Calculated properties

tetragonal Sc₂Pt₁₀SbAs (space group I4/mmm)
functional: DFT-r2SCAN
energy of mixing from ScPt5Sb and ScPt5As in the P4/mmm structure: 12.89 meV/atom